DFT results

formula	system	theory	remark	ruthenium 3d5/2 core-electron binding energy shift (ΔCEBE) from the same level in the substrate [eV]
RuAl(110) (clean surface)	surface Ru atom (bonded to 6 Al and 4 Ru, and to 2 C of the adsorbate; 0.2 Å above the adsorbate-free surface's top heavy atom) beside intact adsorbed W(CO)6, coverage 1.00 per nm²	RPBE ΔSCF on r2SCAN+rVV10 geometries	its lab check passed, but had no case like this; at best metastable, as a reacted form is lower	0.56